According to r²SCAN-D4//PBE0-D3(BJ), the gas-phase reaction ZnH(vinyl) → ZnH2 + C2H2 (remark: not checked against measurements) has a ΔH^‡(298 K), single step of 210.8 kJ mol⁻¹.

According to DFT-r2SCAN, an O atom (bonded to 2 In and 2 Zn; 2.76 Å from the defect) at an O vacancy holding one H (charge +1; as H on metal; the missing O was bonded to 2 In, 1 Ga and 1 Zn; nearest metals In at 2.1 Å, Zn at 2.2 Å, Ga at 2.2 Å, In at 2.8 Å and Ga at 3.3 Å) in amorphous InGaZnO4 generated with a cooling rate of 3 K/ps (remark: not checked against measurements; a learned potential made the glass; includes a lasting rearrangement of the glass; without the cell's charged background, about 0.2 eV higher per unit of positive charge; with the core hole its sign may differ) has an initial-state O 1s core-level binding energy shift relative to the O average in the defect-free film of -0.64 eV and an initial-state O 1s core-level shift (CLS) from the same atom's binding energy in the pristine structure of -0.16 eV.

According to r²SCAN+rVV10, EtCOOH adsorbed on TiN(111), with a full layer of O in the places of the next N, and H on one O in three (coverage 1.08 per nm², intact) (remark: not checked against measurements; an idealized termination) has a ΔE_ads (negative means binding) of -1.05 eV.

According to scalar-relativistic r²SCAN, an isolated system of one neutral calcium atom and one neutral tin atom (putative electronic ground state) has a HOMO eigenvalue at an interatomic distance of 0.25 Å of -1.25 eV, a HOMO eigenvalue at an interatomic distance of 0.3 Å of -3.29 eV, a HOMO eigenvalue at an interatomic distance of 0.35 Å of -3.11 eV, a HOMO eigenvalue at an interatomic distance of 0.4 Å of -3.30 eV, a HOMO eigenvalue at an interatomic distance of 0.45 Å of -3.35 eV and a HOMO eigenvalue at an interatomic distance of 0.5 Å of -3.24 eV.

According to ωB97M-V//ωB97X-D3(BJ), an intermediate complex in the ligand exchange TaI5 + Al(CH3)3 → Ta(CH3)I4 + Al(CH3)2I in the gas phase (singlet state, old and new bonds both present) (remark: not checked against measurements) has a 298 K enthalpy referenced to the isolated reactants of -63.0 kJ mol⁻¹.

According to PBE0-D3(BJ)//ωB97X-D3(BJ), the gas-phase dissociative ionization e⁻ + AcOtBu → (CH3)3COC(O)CH2 + H⁺ + 2 e⁻ (parent molecule: tert-butyl acetate) has a thermochemical reaction threshold ΔE(0 K) of 17.68 eV.

At the ωB97X-D3(BJ) level, the gas-phase protolysis SnCl2 + HCOOH → Sn(HCOO)Cl + HCl shows a S(products) − S(reactants) at 298 K and 1 bar of -24.9 J/(mol K) and a ΔZPE of reaction of -11.4 kJ mol⁻¹.

At the r²SCAN+rVV10 level, a free-standing rutile (P42/mnm) GeO2(110) slab with 4 cation layers (clean film held at -2% biaxial lattice strain) (remark: not checked against measurements; the k-mesh can miss a band edge) shows an ionisation energy (mean of both faces) of 8.38 eV, an E_vac − E_CBM averaged over both faces of 5.80 eV and a calculated band gap Eg (counting any surface states) of 2.58 eV.